1. SrHfPd$_{2}$ (P4/mmm, No. 123): GGA-PBEsol compression modulus 84 GPa
2. Sc$_{3}$ZrTi$_{2}$Co$_{6}$ (Cmmm, No. 65): GGA-PBEsol compression modulus 141 GPa
3. Mg$_{4}$Te$_{3}$S (P$\bar{4}$3m, No. 215): GGA-PBEsol compression modulus 41 GPa
4. Ti$_{2}$GeO (R3m, No. 160): HSE compression modulus 176 GPa
5. Ta$_{3}$W$_{2}$Mo (P3m1, No. 156): GGA-PBEsol compression modulus 257 GPa
6. KMgAgTe$_{2}$ (I$\bar{4}$m2, No. 119): PET-OMat-S (machine-learned potential) compression modulus 20 GPa
7. Sr$_{2}$TlInCl$_{6}$ (R3, No. 146): GGA-PBEsol compression modulus 21 GPa
8. RuW$_{3}$O$_{8}$ (Immm, No. 71): PET-OMAD-S (machine-learned potential) compression modulus 268 GPa